Calculated properties

Within r2SCAN + one-dimensional multiphonon theory with HSE06 coupling, boron incorporated on the carbon sublattice in 3C-carborundum in F4̄3m (M_tot = 1 μ_B at q = 0, M_tot = 0 μ_B at q = -1) (remark: from an extrapolated curve; near or past the s-wave limit, so it only shows fast capture; such values missed their lab check badly, and real capture can be far faster) is found to have a direct multiphonon capture cross-section at 300 K (hole capture at charge -1) of 2.3e-13 cm².
one Ca atom on free-standing pristine monolayer 1T-ZrS2 was studied in rev-vdW-DF2 on r2SCAN+rVV10 geometries (remark: not checked against measurements; may not be converged; assumes that the spin changes freely), where its barrier to pass through the sheet from where it lands equals 4.37 eV.
Within HSE06-D3(BJ)//r2SCAN+rVV10, the etch step (*Ge)GeCl3 + Cl(g) → *Ge• + GeCl4(g) (Cl• breaking the last Ge-Ge back bond; once the site has reacted with 2 HCl) on mono-H-terminated Ge(111), one H per top-layer Ge (1.25 nm² surface cell) (remark: this method missed its lab check on barriers; a barrierless path may exist; its electronic state is in doubt; semilocal DFT tends to lower or remove radicals' barriers) is found to have an activation barrier (from the adsorbed state) of 0.46 eV, a reverse barrier (from the adsorbed products) of 2.35 eV and an overall barrier (largest rise from any state to a later one, desorption included) of 0.53 eV.
Vacancy-assisted lanthanum migration in Nb₄N₃ in I4/mmm (at a Nb lattice site with a paired Nb vacancy, rich limits bounded by the pure elements or by spontaneously forming vacancies, no competing compounds included) was studied in PBEsol on r2SCAN geometries (remark: the same calculation in r2SCAN missed its lab check; diffusion in real samples may be far faster), where its activation energy of diffusion with equilibrium vacancies (Nb-rich) equals 5.38 eV and its activation energy of diffusion with equilibrium vacancies (N-rich) equals 3.34 eV.
A defect pair of lithium incorporated on the zinc sublattice and silver incorporated on the zinc sublattice in zinc(II) oxide (charge 0, spin 1, about Cs symmetry, nucleus: Ag with 4 O at 2.10 to 2.12 Å, part of the defect and with the most spin) was studied in DD-PBE0 on HSE06 geometries (remark: transition-metal guests' couplings missed their lab check; the orbital term is left out, and may be large), where its axial ¹⁰⁷Ag hyperfine coupling b (A∥ = a + 2b) equals -8.13 MHz.
An O atom (neighbours Ga at 1.83 Å (which has 4 O), Ga at 1.88 Å (4 O), Ga at 1.92 Å (4 O); 2.42 Å from the defect) at an O vacancy (charge +2; the missing O was bonded to 3 Ga; nearest metals Ga at 2.2 Å, Ga at 2.6 Å, Ga at 2.9 Å, Ga at 3.1 Å and Ga at 3.1 Å) in a-InGaO (In:Ga = 1:5) (convolved with a 1 eV broadening function, energies calibrated on the observed peak of ZnO) was studied in r2SCAN with half a core hole (remark: not checked against measurements; a learned potential made the glass), where its peak cross-section of the O K-edge absorption (1st of 3 peaks) equals 1.31 Mb, its peak cross-section of the O K-edge absorption (2nd of 3 peaks) equals 1.30 Mb and its peak cross-section of the O K-edge absorption (3rd of 3 peaks) equals 0.49 Mb.
Within PBEsol on HSE06 geometries, Na on Mg's site next to a vacancy of Mg in MgO in Fm-3m (charge 0, spin 3/2, about Cs symmetry, nucleus: Na with 6 O at 2.21 to 2.25 Å, part of the defect, 2.25 Å from the atom with the most spin) (remark: the isotropic part lacks core polarization) is found to have an isotropic ²³Na hyperfine coupling a of -3.14 MHz and an axial ²³Na hyperfine coupling b (A∥ = a + 2b) of -0.35 MHz.
Within HSE06 hybrid DFT, Ru on Ga's site in zinc-blende GaP in F-43m (charge -1, spin 1, about C3v symmetry, nucleus: P with 1 Ru at 2.30 Å and 3 Ga at 2.33 to 2.37 Å, 2.3 Å from the atom with the most spin, mean of 3 alike) (remark: the ground state is unsure; the isotropic part lacks core polarization) is found to have an isotropic ³¹P hyperfine coupling a of 51.4 MHz and an axial ³¹P hyperfine coupling b (A∥ = a + 2b) of 9.57 MHz.
Within r2SCAN-D4/SMD//B3LYP-D4, HF₂⁻-mediated Si–N bond breaking with NH₄⁺ participation in the SiCN model compound Si(CH₃)(OH)₂-NHSiH₃ in water (extra explicit H2O: 3, etchant: 1 mol/L, preassociated, mechanism: associative) (remark: this method missed its lab check) is found to have a Gibbs energy of the reactant complex relative to the separated reactants (25 °C) of 18.8 kJ/mol, a Gibbs energy of the first transition state relative to the separated reactants (Si-F forms, 25 °C) of 54.0 kJ/mol, a Gibbs energy of the first intermediate relative to the separated reactants (adduct, 25 °C) of 48.9 kJ/mol, a Gibbs energy of the second transition state relative to the separated reactants (H transfer, 25 °C) of 47.5 kJ/mol, a Gibbs energy of the second intermediate relative to the separated reactants (adduct, 25 °C) of 9.3 kJ/mol and a Gibbs energy of the product complex relative to the separated reactants (25 °C) of -34.7 kJ/mol.
Within rev-vdW-DF2 on r2SCAN+rVV10 geometries, one Ne atom in amorphous phase of LaAlO₃ (at the minimum-energy site of one simulation cell, centre 2.5 Å from the closest atom of the guest-free glass, closest contact Ne···O = 2.64 Å) (remark: not checked against measurements; a learned potential made the glass; a structure isn't fully relaxed; a lower site may be missing) is found to have a solution energy (from the free gas, negative if bound) of 0.47 eV.
A C atom (bonded to 2 H and C, and to 3 Mo of the surface; one of 2 alike) of intact adsorbed (2,4-dimethylpentadienyl)(ethylcyclopentadienyl)ruthenium on clean (110) surface of molybdenum (θ = 0.89 nm⁻²) was studied in PBEsol ΔSCF on r2SCAN+rVV10 geometries (remark: not checked against measurements; partly dissociated, with a bond stretched by over 18%), where its core-level C 1s binding-energy shift (relative to C bonded to 2 H, C and Ru in gaseous Ru(EtCp)(dmpd), after adding the adsorbate-free surface's work function) equals 0.04 eV.
Within harmonic transition-state theory on rev-vdW-DF2, the reaction Ru(PhEt)(chd)* → Ru(cyclo[C(CHCH3)CHCHCHCHCH])(chd)* + H* on Ru(0001) precovered with 7.5 CO per nm² (1.59 nm² cell, PhEt: ethylbenzene, chd: 1,3-cyclohexadiene) (remark: this method missed its lab check on clean surfaces' barriers; the barrier may be too high, as the path starts above the reactants' lowest state; any barrier to entering the layer is left out; may be too fast, as any rise to the separated fragments isn't counted) is found to have a log10 of the reaction probability per collision from the gas (300 °C, if the layer doesn't block it) of 0.0.